According to r2SCAN+rVV10 shifted to the HSE06 gap, LaCuTe$_{2}$ (space group P2$_{1}$/c) has a b-axis refractive index at 589 nm of 3.48, an index of refraction for 589 nm light polarized perpendicular to the bc-plane of 3.50 and a refractive index n in the crystallographic c direction at λ = 589 nm of 4.24. At the r2SCAN meta-GGA level, KCmO2 (space group R-3m) shows a per-atom electron population of the occupied O(2p) states of 4.9 and an occupied O 2p band centre relative to the VBM of -2.53 eV. According to r2SCAN meta-GGA, YMg5In6 (space group Immm) has a ⟨q$_{Bader}$⟩(Y) of 1.39 e, a ⟨q$_{Bader}$⟩(Mg) of 1.40 e and a ⟨q$_{Bader}$⟩(In) of -1.40 e. According to r2SCAN meta-GGA, Sc$_{3}$PtIn$_{2}$ (space group Cmmm) has a real dielectric function ε$_{1}$(633 nm) of 1.6 and an imaginary part of the relative permittivity at 633 nm of 18.